Simulation summary

Crystal	Symmetry	Case	Theory	Result
CsRbGaAlSe4	C2	-	DFT-r2SCAN	enthalpy of formation -1.25 eV atom⁻¹
Ba3CdMgSb2Te2	R3m	(10-14) surface	r²SCAN+rVV10	surface formation energy 0.56 J m⁻²